Computed values

Within PBEsol on HSE06 geometries, Nb on Zr's site in monoclinic ZrO2 (space group P21/c) (charge -1, spin 1, about C1 symmetry) is found to have a net spin magnetization summed over all Nb sites of 1.24 electrons, a net spin magnetization summed over all O sites of 0.47 electrons and a net spin magnetization summed over all Zr sites of 0.28 electrons.